At the r²SCAN+rVV10 level, monoclinic Cs₂BeI₄ [P2₁/m] shows a crystal density of 4.32 g/cc, a formation energy ΔE_cp relative to the most competing phases of -8 meV per atom and an atomization energy per atom of 2.96 eV per atom.